r2SCAN + spin-orbit coupling predicts that MoPt6Al in P4/mmm has an orbital moment of Mo for c-axis magnetisation of 0.010 μ_B and an orbital moment μL of Mo with magnetisation parallel to [110] of 0.018 μ_B.

r2SCAN + spin-orbit coupling predicts that MoPt12In3 in #123 has an orbital moment of Mo for c-axis magnetisation of 0.047 μ_B and a Mo orbital magnetic moment (spin quantization axis along a) of 0.029 μ_B.

r2SCAN + spin-orbit coupling gives CrIrI6 in #5 an orbital moment μL of Cr for spins parallel to [0.30 0 1] of 0.057 μ_B.

r2SCAN + spin-orbit coupling predicts that MnFeAlS4 in #91 has an orbital moment of Mn for c-axis magnetisation of 0.006 μ_B, an orbital moment of Fe for c-axis magnetisation of 0.037 μ_B, a Mn orbital magnetic moment (spin quantization axis along a) of 0.006 μ_B and a Fe orbital magnetic moment (spin quantization axis along a) of 0.037 μ_B.

r2SCAN + spin-orbit coupling predicts that NiPt4Au in P4/mmm has an orbital moment of Ni for c-axis magnetisation of 0.035 μ_B and a Ni orbital magnetic moment (spin quantization axis along a) of -0.003 μ_B.

r2SCAN + spin-orbit coupling gives CoNi2Rh in I-4m2 an orbital moment of Rh for c-axis magnetisation of 0.053 μ_B and a Rh orbital magnetic moment (spin quantization axis along a) of 0.059 μ_B.

r2SCAN + spin-orbit coupling gives Co2MnGa in #123 an orbital moment of Co for c-axis magnetisation of 0.015 μ_B, an orbital moment of Mn for c-axis magnetisation of 0.019 μ_B and a Mn orbital magnetic moment (spin quantization axis along a) of 0.017 μ_B.

r2SCAN + spin-orbit coupling predicts that MnPdTe2 in #160 has an orbital moment of Mn for c-axis magnetisation of 0.026 μ_B, a Mn orbital magnetic moment (spin quantization axis along a) of 0.041 μ_B and a Pd orbital magnetic moment (spin quantization axis along a) of 0.012 μ_B.

r2SCAN + spin-orbit coupling gives TaV2Fe3 in #123 a Ta orbital magnetic moment (spin quantization axis along a) of 0.005 μ_B.

r2SCAN + spin-orbit coupling predicts that Mn3SbTe3 in #176 has an orbital moment of Mn for c-axis magnetisation of 0.041 μ_B, an orbital moment of Sb for c-axis magnetisation of 0.053 μ_B, an orbital moment of Te for c-axis magnetisation of 0.013 μ_B, a Mn orbital magnetic moment (spin quantization axis along a) of 0.045 μ_B, a Sb orbital magnetic moment (spin quantization axis along a) of 0.018 μ_B and a Te orbital magnetic moment (spin quantization axis along a) of 0.005 μ_B.

r2SCAN + spin-orbit coupling predicts that CrTi3Te6 in #148 has an orbital moment of Cr for c-axis magnetisation of 0.001 μ_B, an orbital moment of Te for c-axis magnetisation of 0.014 μ_B and a Te orbital magnetic moment (spin quantization axis along a) of 0.017 μ_B.

r2SCAN + spin-orbit coupling predicts that Fe2Co2Ni in I4/mmm has an orbital moment of Fe for c-axis magnetisation of 0.055 μ_B and a μ_orb of Fe (spins ∥ b) of 0.051 μ_B.

r2SCAN + spin-orbit coupling predicts that MnZrTe3 in P21/m has an orbital moment μL of Mn for spins parallel to [0.16 0 1] of 0.034 μ_B and a μ_orb of Mn (spins ∥ b) of 0.027 μ_B.

r2SCAN + spin-orbit coupling predicts that CaMnIn2Cl6 in #148 has an orbital moment of Mn for c-axis magnetisation of 0.004 μ_B and a Mn orbital magnetic moment (spin quantization axis along a) of 0.004 μ_B.

r2SCAN + spin-orbit coupling gives Pb3Fe2(PO4)4 in #14 an orbital moment μL of Fe for spins parallel to [0.26 0 1] of 0.014 μ_B and a μ_orb of Fe (spins ∥ b) of 0.014 μ_B.

r2SCAN + spin-orbit coupling gives MnCu5Ga2 in P4/mmm an orbital moment of Mn for c-axis magnetisation of 0.013 μ_B and a Mn orbital magnetic moment (spin quantization axis along a) of 0.008 μ_B.

r2SCAN + spin-orbit coupling gives CrNi3Rh12 in #123 an orbital moment of Cr for c-axis magnetisation of 0.013 μ_B and an orbital moment μL of Cr with magnetisation parallel to [110] of 0.012 μ_B.

r2SCAN + spin-orbit coupling predicts that ZrCoAs2 in #129 has an orbital moment of Zr for c-axis magnetisation of 0.002 μ_B, a Zr orbital magnetic moment (spin quantization axis along a) of 0.005 μ_B and a Co orbital magnetic moment (spin quantization axis along a) of 0.038 μ_B.

r2SCAN + spin-orbit coupling gives K3Fe2Cl9 in #164 an orbital moment of Fe for c-axis magnetisation of 0.031 μ_B and a Fe orbital magnetic moment (spin quantization axis along a) of 0.029 μ_B.

r2SCAN + spin-orbit coupling predicts that Fe3Si in P4/mmm has an orbital moment of Si for c-axis magnetisation of -0.002 μ_B and a Si orbital magnetic moment (spin quantization axis along a) of -0.003 μ_B.

r2SCAN + spin-orbit coupling predicts that YCrIrO6 in #163 has an orbital moment of Ir for c-axis magnetisation of 0.023 μ_B, an orbital moment of O for c-axis magnetisation of 0.014 μ_B, an orbital moment μL of Ir with magnetisation parallel to [1 −1 0] of 0.042 μ_B and an orbital moment μL of O with magnetisation parallel to [1 −1 0] of 0.013 μ_B.

r2SCAN + spin-orbit coupling gives Ca3Fe2O5Cl2 in #139 an orbital moment of Fe for c-axis magnetisation of 0.016 μ_B and an orbital moment μL of Fe with magnetisation parallel to [1 −1 0] of 0.017 μ_B.

r2SCAN + spin-orbit coupling predicts that YScMn2Si2 in #99 has an orbital moment of Mn for c-axis magnetisation of 0.009 μ_B and a Mn orbital magnetic moment (spin quantization axis along a) of 0.014 μ_B.

r2SCAN + spin-orbit coupling predicts that CrPd3Au4 in #71 has an orbital moment μL of Cr for spins parallel to [0.52 1 0] of 0.011 μ_B and an orbital moment of Cr for c-axis magnetisation of 0.008 μ_B.